Computed values

bare Mo(110) slab, surface Mo atom (bonded to 10 Mo, and to Cl and Ta of the adsorbate; level with the adsorbate-free surface's top heavy atom; one of 2 alike) beside intact adsorbed TaCl5, coverage 0.89 per nm² by r2SCAN ΔSCF on r2SCAN+rVV10 geometries (remark: its lab check passed, but had no case like this; at best metastable, as a reacted form is lower) => binding energy of the Mo 3d5/2 photoemission line (zero at the Fermi level, calibrated using one measured line) 227.52 eV, ΔE_B(Mo 3d5/2) relative to the substrate line -0.37 eV, initial-state contribution to the substrate-referenced molybdenum 3d5/2 binding-energy shift -0.33 eV, Mo 3d5/2 final-state shift vs. the substrate line -0.04 eV